Computed values

At the HSE level, a neutral Sr vacancy in SrCaGaSi [Amm2] (28-atom cell, from the pure elements) (remark: doubtful: it includes the strain energy of another functional's geometry) shows an E_f of 2.79 eV.
According to rMS-RPBEl, a neutral As-on-Sb antisite defect (site 4 of 4) in AsGa4InSb4 [R3m] (30-atom cell, from the pure elements) (remark: doubtful: it includes the strain energy of another functional's geometry) has an E_f of -0.27 eV.
According to vdW-DF3-opt2, a neutral P interstitial in TaNb5AsP5 [P1] (48-atom cell, from the pure elements) (remark: doubtful: it includes the strain energy of another functional's geometry) has an E_f of 2.93 eV.
According to HSE, a neutral vacant Pd site in PdPt6Ru [P4/mmm] (32-atom cell, from the pure elements) (remark: doubtful: it includes the strain energy of another functional's geometry) has an E_f of 1.04 eV.
At the BEEF-vdW level, a neutral Mg-on-Al antisite defect in Al2Au8Mg [P-1] (33-atom cell, from the pure elements) (remark: doubtful: it includes the strain energy of another functional's geometry) shows an E_f of -0.02 eV.
At the r²SCAN level, neutral interstitial Pb in Ba3O9PbTi2 [P-3m1] (30-atom cell, from the pure elements) shows an E_f of 6.37 eV.
According to GGA-PBEsol, a neutral O interstitial in Y3ScIn4N8 [Cm] (32-atom cell, from the pure elements) has an E_f of -0.08 eV.
At the vdW-DF-cx level, the neutral Li interstitial in CuSe7SiY3 [P63] (24-atom cell, from the pure elements) (remark: doubtful: it includes the strain energy of another functional's geometry) shows an E_f of 0.48 eV.
According to GGA-PBEsol, a neutral vacant Zn site (site 2 of 3) in S5SeZn6 [P31m] (36-atom cell, from the pure elements) (remark: doubtful) has an E_f of 3.84 eV.
At the PET-OMat-S (machine-learned potential) level, the neutral H interstitial in HfO2Se2Zr [Pmm2] (24-atom cell, from the pure elements) shows an E_f of -0.07 eV.
According to r²SCAN, a neutral vacant Fr site (6-fold site) in Fr4IrO4 [C2/m] (36-atom cell, from the pure elements) (remark: not the ground state) has an E_f of 1.89 eV.
According to PET-MAD-S 1.6 (machine-learned potential), a neutral Hf vacancy (6-fold site) in Hf3AlC2 MAX phase [P63/mmc] (36-atom cell, from the pure elements) has an E_f of 6.97 eV.
According to GGA-PBEsol, a neutral Pt-on-Co antisite defect in CoPt6Sn [P4/mmm] (32-atom cell, from the pure elements) has an E_f of 0.49 eV.
At the r²SCAN level, a neutral P-on-In antisite defect (site 3 of 3) in As2Ga4In3P5 [Cm] (42-atom cell, from the pure elements) shows an E_f of 2.02 eV.
At the optB88-vdW level, a neutral Pt interstitial in Ca2Pt3PdSi4 [C222] (30-atom cell, from the pure elements) (remark: doubtful: it includes the strain energy of another functional's geometry) shows an E_f of 1.51 eV.
At the PET-OMat-S (machine-learned potential) level, a neutral N interstitial in La3PdAl3Si2 [P31m] (27-atom cell, from the pure elements) shows an E_f of -1.52 eV.
According to PET-OMat-S (machine-learned potential), a neutral W-on-Co antisite defect (next to 2 Co, 6 Rh, 2 Ti and 2 W) in Co3Rh3TiW [P-4m2] (32-atom cell, from the pure elements) has an E_f of 1.08 eV.
At the HSE level, a neutral vacant Ag site (site 2 of 3) in Ag2Se3Sn [Fdd2] (24-atom cell, from the pure elements) (remark: doubtful: it includes the strain energy of another functional's geometry) shows an E_f of 0.92 eV.
At the GGA-PBEsol level, a neutral vacant As site in As2Cs2HgK2 [R-3m] (28-atom cell, from the pure elements) shows an E_f of 1.82 eV.
At the HSE06+D3(BJ) level, a neutral S interstitial in PtTiNb2S8 [P3m1] (36-atom cell, from the pure elements) (remark: doubtful: it includes the strain energy of another functional's geometry) shows an E_f of 1.05 eV.
At the GGA-PBEsol level, a neutral H interstitial in YPt3Ni2 [P6/mmm] (36-atom cell, from the pure elements) shows an E_f of 0.37 eV.
At the PET-MAD-S 1.6+D3(BJ) (machine-learned potential) level, a neutral Se-on-S antisite defect in SSe3Sn2 [Pmn21] (24-atom cell, from the pure elements) shows an E_f of 0.21 eV.
According to MACE-MPA-0 (machine-learned potential), a neutral vacant Hf site (site 1 of 5) in Al3Hf12Sn [P4/mmm] (32-atom cell, from the pure elements) has an E_f of 2.21 eV.
According to rVV10, a neutral Te-on-Se antisite defect in a sheet of Sb2SeTe2 (20-atom cell, from the pure elements) (remark: doubtful: it includes the strain energy of another functional's geometry) has an E_f of 0.23 eV.
According to r²SCAN, a neutral Rh-on-S antisite defect (next to 1 Ir and 3 Rh) in IrRh5S8 [I-4m2] (28-atom cell, from the pure elements) (remark: doubtful) has an E_f of 3.19 eV.
According to r²SCAN, a neutral Ir-on-Si antisite defect in GeIr2LaSi [I4mm] (25-atom cell, from the pure elements) has an E_f of 1.78 eV.
At the PET-OMat-S+D3(BJ) (machine-learned potential) level, neutral interstitial Se in SSb4SeTe4 [R3m] (40-atom cell, from the pure elements) shows an E_f of 1.60 eV.
At the r²SCAN+rVV10 level, a neutral vacant Pt site (site 4 of 5) in MnPdPt14 [P4/mmm] (32-atom cell, from the pure elements) shows an E_f of 1.31 eV.
At the r²SCAN level, a neutral Ni-on-Ge antisite in YNiGe [Pnma] (24-atom cell, from the pure elements) shows an E_f of 1.96 eV.
At the r²SCAN+rVV10 level, a neutral vacant Cd site (site 1 of 4) in Cd5Hg3Te8 [P-4] (32-atom cell, from the pure elements) shows an E_f of 2.43 eV.
At the HSE level, a neutral vacant N site (site 4 of 4) in AlAsGa2N2 [Pm] (24-atom cell, from the pure elements) (remark: doubtful: it includes the strain energy of another functional's geometry) shows an E_f of 2.93 eV.
According to r²SCAN+SOC, a neutral vacant Ru site in Al5NiPt2Ru2 [P4/mmm] (40-atom cell, from the pure elements) has an E_f of 1.78 eV.